With r2SCAN, we obtain for BaGa2SiS6 [P1] (calculated at 600 K) a cubic-to-harmonic force ratio in percent at classical thermal displacements of 24, a percentage of the inverse lifetime of heat-carrying phonons due to four-phonon collisions of 22 and a percent of lattice heat conduction due to interband phonon tunneling of 29.
Calculations on rucklidgeite (PbBi2Te4) with r²SCAN + SOC (remark: The undoped crystal's own electrons and holes change the coefficient by 10 μV/K or more up to 10¹⁹ per cm³ at 300 K, up to 10²⁰ at 600 K and up to 10²⁰ at 900 K, and the second set's often at heavier doping and lower temperature too. Those values hang on the gap, and on giving electrons and holes the same relaxation time. r2SCAN usually makes a gap too narrow. HSE06 gives these bands a gap of 0.11 eV) yield an intrinsic Seebeck coefficient at 300 K with DOS scattering of -130 μV/K, an intrinsic Seebeck coefficient at 600 K with DOS scattering of -90 μV/K and an intrinsic Seebeck coefficient at 900 K with DOS scattering of -71 μV/K.
With PBEsol+U, we obtain for La3IrO7 [Cmcm] (remark: has imaginary modes) a high-frequency dielectric constant of 7.43, a n of 2.73, a birefringence δ of 0.193, a normal-incidence reflectivity from ε∞ of 0.214, an electronic polarizability of 25.4 Å³ per formula unit and a maximum polar-mode LO frequency ωLO of 637 cm^-1.
Calculations on Ba2CuO2I [P21/m] with r²SCAN and r²SCAN+rVV10 yield a maximum polar-mode LO frequency ωLO of 668 cm^-1.
With r2SCAN, we obtain for RhPdGe2 [Pmc21] a ΔSC of 0.13 meV, a relative spread of the superconducting gap of 64 %, a London length λL of 66 nm, a coherence length of 530 nm, a γ (with electron-phonon mass enhancement) of 5.0 mJ/(K² mol of formula units) and a spin-summed density of states at the Fermi energy of 0.36 per eV per atom.
Calculations on Au3AsS3 [R3c] with r2SCAN (remark: signs depend on the cell's orientation) yield a piezoelectric matrix element d15 (strain-charge form) of -10.0 pC/N, a piezoelectric matrix element d22 (strain-charge form) of -1.6 pC/N, a piezoelectric matrix element d31 (strain-charge form) of 2.9 pC/N and a piezoelectric matrix element d33 (strain-charge form) of -12.8 pC/N.
With r²SCAN + SOC, we obtain for holes in CaTiO3 [Cmcm] a S at carrier concentration 1e+18 cm⁻³ and T = 900 K of 790 μV/K, a S at carrier concentration 1e+19 cm⁻³ and T = 900 K of 591 μV/K, a S at carrier concentration 1e+20 cm⁻³ and T = 900 K of 394 μV/K and a S at carrier concentration 1e+21 cm⁻³ and T = 900 K of 209 μV/K.
Calculations on conduction-band electrons in Cs2TeOF4 [Cmcm] with r²SCAN + SOC yield a S at carrier concentration 1e+18 cm⁻³ and T = 300 K of -694 μV/K, a S at carrier concentration 1e+19 cm⁻³ and T = 300 K of -495 μV/K, a S at carrier concentration 1e+20 cm⁻³ and T = 300 K of -299 μV/K and a S at carrier concentration 1e+21 cm⁻³ and T = 300 K of -113 μV/K.
With r²SCAN + SOC, we obtain for AgCuS [Pnma] (remark: The undoped crystal's own electrons and holes change the coefficient by 10 μV/K or more up to 10¹⁸ per cm³ at 600 K and up to 10¹⁹ at 900 K, and the second set's often at heavier doping and lower temperature too. Those values, of which some even have their sign reversed, hang on the gap, and on giving electrons and holes the same relaxation time. r2SCAN usually makes a gap too narrow. HSE06 gives these bands a gap of 1.23 eV) an intrinsic Seebeck coefficient at 300 K of 284 μV/K, an intrinsic Seebeck coefficient at 600 K of -34 μV/K and an intrinsic Seebeck coefficient at 900 K of -74 μV/K.
Calculations on PrZr3F15 [R3m] with r2SCAN yield a Raman shift Δν̃ of the most intense peak of 653 cm^-1, a Raman peak area percent (strongest line) of 29, a scattering efficiency of the strongest Raman-active phonon of 16 ×10⁻⁹ per cm per sr, a sum of the scattering efficiencies of all Raman lines of 55 ×10⁻⁹ per cm per sr and an average electronic dielectric constant of 2.43.
With r2SCAN, we obtain for In2AlN3 [Cmc21] (remark: without LO-TO splitting) a highest-frequency Γ mode without LO–TO splitting of 696 cm^-1.
Calculations on electrons in Bi3InSe6 [R3m] with HSE06 + SOC yield a S at carrier concentration 1e+18 cm⁻³ and T = 600 K of -263 μV/K, a S at carrier concentration 1e+19 cm⁻³ and T = 600 K of -194 μV/K and a S at carrier concentration 1e+20 cm⁻³ and T = 600 K of -52 μV/K.